First-principles data

r²SCAN predicts that a Zn atom (neighbours O at 1.97, 1.99, 2.05, 2.09 and 2.43 Å; nearest metal In at 2.91 Å; 3.1 Å from the defect) at an O vacancy (charge +2; the missing O was bonded to 2 In and 1 Zn; nearest metals Zn at 1.5 Å, In at 2.1 Å, Zn at 2.7 Å, In at 2.9 Å and Zn at 3.1 Å) in indium zinc oxide (amorphous, 2 In per 1 Zn) (remark: not checked against measurements; a learned potential made the glass; without the cell's charged background, about 0.2 eV higher per unit of positive charge; with the core hole its sign may differ) has an initial-state Zn 1s binding-energy shift (relative to its element's mean in the defect-free film) of -0.27 eV and an initial-state Zn 1s binding-energy shift (relative to the same atom without the defect) of -0.43 eV.

r²SCAN gives a Zn atom (bonded to 4 O; 2.57 Å from the defect) at interstitial H (charge +1; as a hydroxyl; nearest metals Zn at 2.5 Å, Zn at 2.5 Å, Zn at 2.6 Å, In at 2.7 Å and In at 3.2 Å) in non-crystalline In–Ga–Zn oxide with [In]:[Ga]:[Zn] = 2:1:3 (remark: not checked against measurements; a learned potential made the glass; includes a lasting rearrangement of the glass; without the cell's charged background, about 0.2 eV higher per unit of positive charge; with the core hole its sign may differ) an initial-state Zn 1s binding-energy shift (relative to its element's mean in the defect-free film) of 0.66 eV and an initial-state Zn 1s binding-energy shift (relative to the same atom without the defect) of 0.44 eV.

r²SCAN gives a Zn atom (bonded to 4 O; 3.11 Å from the defect) at an O vacancy (charge +2; the missing O was bonded to 5 Zn; nearest metals Zn at 2.3 Å, Zn at 2.3 Å, Zn at 2.4 Å, Zn at 2.6 Å and Zn at 2.7 Å) in gallium zinc oxide (amorphous, 1 Ga per 5 Zn) (remark: not checked against measurements; a learned potential made the glass; includes a lasting rearrangement of the glass; without the cell's charged background, about 0.2 eV higher per unit of positive charge; with the core hole its sign may differ) an initial-state Zn 1s binding-energy shift (relative to its element's mean in the defect-free film) of 0.13 eV and an initial-state Zn 1s binding-energy shift (relative to the same atom without the defect) of -0.12 eV.

r²SCAN gives a Zn atom (bonded to 4 O; 3.42 Å from the defect) at an O vacancy (charge 0; the missing O was bonded to 4 Zn; nearest metals Zn at 1.4 Å, Zn at 1.6 Å, Zn at 1.7 Å, Zn at 2.3 Å and Zn at 3.1 Å) in indium zinc oxide (amorphous, 1 In per 2 Zn) (remark: not checked against measurements; a learned potential made the glass; with the core hole its sign may differ) an initial-state Zn 1s binding-energy shift (relative to its element's mean in the defect-free film) of -0.19 eV and an initial-state Zn 1s binding-energy shift (relative to the same atom without the defect) of 0.09 eV.

r²SCAN gives a Zn atom (with a share of the trapped electrons; neighbours O at 1.92, 1.96 and 2.11 Å; nearest metal Ga at 2.42 Å; 2.41 Å from the defect) at interstitial H (charge -1; as a hydroxyl; nearest metals Zn at 2.4 Å, Zn at 2.5 Å, Ga at 2.6 Å, Ga at 2.7 Å and Zn at 2.7 Å) in gallium zinc oxide (amorphous, 1 Ga per 1 Zn) (remark: not checked against measurements; a learned potential made the glass; metals trap two of the electrons; includes a lasting rearrangement of the glass; without the cell's charged background, about 0.2 eV higher per unit of positive charge; with the core hole its sign may differ) an initial-state Zn 1s binding-energy shift (relative to its element's mean in the defect-free film) of 0.26 eV and an initial-state Zn 1s binding-energy shift (relative to the same atom without the defect) of -0.08 eV.

r²SCAN predicts that a Zn atom (neighbours O at 1.94, 2.00 and 2.01 Å; H at 1.74 Å; nearest metal Zn at 2.74 Å; 1.74 Å from the defect) at an O vacancy holding one H (charge +1; as H on metal; the missing O was bonded to 2 In and 1 Zn; nearest metals Zn at 2.0 Å, In at 2.1 Å, In at 2.5 Å, Zn at 2.8 Å and Zn at 3.2 Å) in indium zinc oxide (amorphous, 1 In per 5 Zn) (remark: not checked against measurements; a learned potential made the glass; without the cell's charged background, about 0.2 eV higher per unit of positive charge; with the core hole its sign may differ) has an initial-state Zn 1s binding-energy shift (relative to its element's mean in the defect-free film) of 0.58 eV and an initial-state Zn 1s binding-energy shift (relative to the same atom without the defect) of 0.74 eV.

r²SCAN predicts that a Zn atom (bonded to 4 O; 3.97 Å from the defect) at interstitial H (charge -1; as a hydroxyl; nearest metals Ga at 2.5 Å, Zn at 2.7 Å, Ga at 2.8 Å, Zn at 2.9 Å and In at 2.9 Å) in non-crystalline In–Ga–Zn oxide with [In]:[Ga]:[Zn] = 1:3:6 (remark: not checked against measurements; a learned potential made the glass; metals trap two of the electrons, and in HSE06 such forms are almost never as stable as charge +1; includes a lasting rearrangement of the glass; without the cell's charged background, about 0.2 eV higher per unit of positive charge; with the core hole its sign may differ) has an initial-state Zn 1s binding-energy shift (relative to its element's mean in the defect-free film) of -0.21 eV and an initial-state Zn 1s binding-energy shift (relative to the same atom without the defect) of 0.05 eV.

r²SCAN gives a Zn atom (bonded to 4 O; to 5 O without the defect; 2.83 Å from the defect) at an O vacancy holding two H (charge +2; as one H on metal and a hydroxyl; the missing O was bonded to 2 Ga and 1 Zn; nearest metals Ga at 1.7 Å, Zn at 2.0 Å, Ga at 2.5 Å, Zn at 2.9 Å and Ga at 3.1 Å) in gallium zinc oxide (amorphous, 2 Ga per 1 Zn) (remark: not checked against measurements; a learned potential made the glass; includes a lasting rearrangement of the glass; without the cell's charged background, about 0.2 eV higher per unit of positive charge; with the core hole its sign may differ) an initial-state Zn 1s binding-energy shift (relative to its element's mean in the defect-free film) of 0.31 eV and an initial-state Zn 1s binding-energy shift (relative to the same atom without the defect) of 0.43 eV.